Calculated properties

compound  system  theory  remark  magnitude of the vacuum-level step across the film [eV]
isolated slab with 8 metal-atom layers built from bulk P42/nmc Hf0.5Zr0.5O2 in the (112) orientation  indices based on a 3.6 × 3.6 × 5.2 Å unit cell, layered Hf/Zr ordering, 1 adsorbed NH3 per face, 37 Å² surface cell  r²SCAN on r²SCAN+rVV10 geometries  not checked against measurements; it may have no barrier to the lower form; sensitive to the arrangement of H; only metastable  0.13